We ran GGA-PBEsol on Mo substituting for Ge in rutile GeO2 (P42/mnm) (1 in 8) (remark: doubtful: the cell isn't fully relaxed) and found that its net spin magnetisation per cell is 1.563 μB and its maximum site-projected spin moment is 0.875 μB.

We ran LDA on Cd on the Cu site in CuORb (#139) (1 in every 12 substituted) (remark: doubtful) and found that its net spin magnetisation per cell is 0.000 μB and its maximum site-projected spin moment is 0.000 μB.

When a neutral Mg vacancy in MgCd2HgTe4 (P3m1) (32-atom cell) is calculated with N12 (remark: doubtful), the net spin magnetisation per cell is 0.216 μB and the maximum site-projected spin moment is 0.023 μB.

We ran r²SCAN+rVV10 on a neutral O vacancy in BaMnWO6 (P312) (27-atom cell) and found that its net spin magnetisation per cell is 11 μB and its maximum site-projected spin moment is 3.343 μB.

We ran AM05 on Ti on the Lu site in LuAG garnet (1 in every 12 substituted) and found that its net spin magnetisation per cell is 1 μB and its maximum site-projected spin moment is 0.885 μB.

We ran optB88-vdW on a neutral Zn monovacancy (6-fold site) in ordered Mg0.5Zn1.5SnO4 (#12) (28 atoms per supercell) and found that its net spin magnetisation per cell is 2.001 μB and its maximum site-projected spin moment is 0.199 μB.

We ran PBEsol+SOC on Cu on the Ni site in 2H-barium nickelate (1 in every 6 substituted) and found that its net spin magnetisation per cell is 1.001 μB, its maximum site-projected spin moment is 0.370 μB and its maximum absolute site-resolved orbital moment m_orb is 0.021 μB.

When C on the O site (next to 1 Al and 1 Si) in sillimanite (Al2O5Si) (1 in every 20 substituted) is calculated with PBEsol+SOC, the net spin magnetisation per cell is 2 μB, the maximum site-projected spin moment is 0.788 μB and the maximum absolute site-resolved orbital moment m_orb is 0.000 μB.

We ran r²SCAN on Al on the Si site in CoCs2O4Si (#36) (1 in every 4 substituted) and found that its net spin magnetisation per cell is 13 μB and its maximum site-projected spin moment is 2.657 μB.

We ran r²SCAN on Ge substituting for As in InAsS4 (I-4) (1 in 5) and found that its net spin magnetisation per cell is 0.999 μB and its maximum site-projected spin moment is 0.105 μB.

We ran r²SCAN on Cu on the Zn site in ordered Mg0.75Zn0.25O (#215) (1 in every 4 substituted) and found that its net spin magnetisation per cell is 1 μB and its maximum site-projected spin moment is 0.631 μB.

We ran r²SCAN+D3(BJ)-ATM on As substituting for Ti in ilmenite-type ZnTiO3 (R-3) (1 in 8) and found that its net spin magnetisation per cell is 1 μB and its maximum site-projected spin moment is 0.175 μB.